Formula & Space group & Functional & Remark & Result \\
\hline
tetragonal HgMg$_{2}$Se$_{4}$Zn & I$\bar{4}$2m, No. 121 & mBEEF & - & orientationally averaged effective hole mass (harmonic average) 0.388 m0 \\
trigonal AlGaInN$_{3}$ & P3m1, No. 156 & r2SCAN & doubtful & orientationally averaged effective hole mass (harmonic average) 0.462 m0 \\
orthorhombic CuF$_{2}$Li$_{4}$N & Immm, No. 71 & PBEsol & - & orientationally averaged effective hole mass (harmonic average) 0.945 m0 \\
rhombohedral CaPbS$_{2}$ & R$\bar{3}$m, No. 166 & WC & - & orientationally averaged effective hole mass (harmonic average) 0.307 m0; modulus of rigidity (Hill average) 35.73 GPa; VRH Young's modulus 89.64 GPa; c$_{11}$ 103.4 GPa; c$_{12}$ 32.01 GPa \\
rhombohedral GdLiO$_{2}$ & R$\bar{3}$m, No. 166 & PBEsol & - & orientationally averaged effective hole mass (harmonic average) 1.250 m0; modulus of rigidity (Hill average) 20.52 GPa; VRH Young's modulus 57.57 GPa; c$_{11}$ 181.7 GPa; c$_{12}$ 59.04 GPa; c$_{13}$ 50.18 GPa \\
orthorhombic Ag$_{2}$HgS$_{2}$Se$_{2}$Si & Fmm2, No. 42 & mTASK & - & orientationally averaged effective hole mass (harmonic average) 0.726 m0 \\
tetragonal BaO$_{5}$Sr$_{4}$ & I4/mmm, No. 139 & rSCAN & - & orientationally averaged effective hole mass (harmonic average) 0.864 m0 \\
Sr4MgS5 & I4/mmm & r2SCAN & - & orientationally averaged effective hole mass (harmonic average) 0.694 m0 \\
RbMgAs & P4/nmm & TASK & - & orientationally averaged effective hole mass (harmonic average) 0.756 m0 \\
monoclinic CuLi$_{2}$S$_{3}$SeV & Cm, No. 8 & PBEsol & doubtful & orientationally averaged effective hole mass (harmonic average) 1.519 m0 \\
monoclinic Al$_{3}$GaO$_{4}$ & C2, No. 5 & PBEsol & - & orientationally averaged effective hole mass (harmonic average) 1.060 m0; modulus of rigidity (Hill average) 55.43 GPa; VRH Young's modulus 140.3 GPa; frequency of the highest optical mode at Γ in the computed cell 702.6 1/cm; energy relative to the composition-weighted average of GaO and AlO in their Immm forms -27.96 meV per atom; ν (Hill average) 0.265 \\
Cs₂ThBr₃Cl₂I & Fmm2 & r2SCAN & - & orientationally averaged effective hole mass (harmonic average) 1.133 m0; frequency of the highest optical mode at Γ in the computed cell 272.6 1/cm \\
monoclinic scandium arsenate & P2$_{1}$/c, No. 14 & WC & - & orientationally averaged effective hole mass (harmonic average) 2.063 m0 \\
hexagonal CsLuO$_{2}$ & P6$_{3}$/mmc, No. 194 & TASK & - & orientationally averaged effective hole mass (harmonic average) 1.351 m0 \\
triclinic Al$_{2}$O$_{11}$Ti$_{4}$ & P$\bar{1}$, No. 2 & r²SCAN+D3(BJ) & - & orientationally averaged effective hole mass (harmonic average) 4.201 m0; modulus of rigidity (Hill average) 28.70 GPa; VRH Young's modulus 71.44 GPa; ν (Hill average) 0.244 \\
rhombohedral HISeTi & R3m, No. 160 & TASK & - & orientationally averaged effective hole mass (harmonic average) 1.004 m0 \\
NaAlBiH & P63mc & r2SCAN & - & orientationally averaged effective hole mass (harmonic average) 0.177 m0 \\
rhombohedral BrFILa & R3m, No. 160 & r²SCAN+rVV10 & doubtful & orientationally averaged effective hole mass (harmonic average) 0.922 m0 \\
monoclinic CsH$_{2}$RbSe$_{2}$ & Pm, No. 6 & r²SCAN+SOC & - & orientationally averaged effective hole mass (harmonic average) 0.940 m0 \\
NaLi3Be2Te4 & Cm & r²SCAN+rVV10 & - & orientationally averaged effective hole mass (harmonic average) 0.477 m0 \\
orthorhombic AsCaNa$_{3}$Sb$_{2}$Sr$_{2}$ & Amm2, No. 38 & r²SCAN+SOC & - & orientationally averaged effective hole mass (harmonic average) 0.303 m0; energy relative to the composition-weighted average of Na$_{3}$Sr$_{3}$AsSb$_{2}$ and Na$_{3}$Ca$_{3}$AsSb$_{2}$ in their P$\bar{6}$2m forms 1.661 meV per atom \\
monoclinic Cl$_{4}$Cs$_{3}$Fr$_{3}$H$_{2}$ & C2/m, No. 12 & OFR2 & doubtful & orientationally averaged effective hole mass (harmonic average) 8.615 m0 \\
tetragonal In$_{2}$Se$_{4}$Sr & I422, No. 97 & r²SCAN+D3(BJ) & - & orientationally averaged effective hole mass (harmonic average) 0.726 m0 \\
tetragonal GeIO$_{2}$Sb & I4mm, No. 107 & mTASK & doubtful & orientationally averaged effective hole mass (harmonic average) 0.863 m0 \\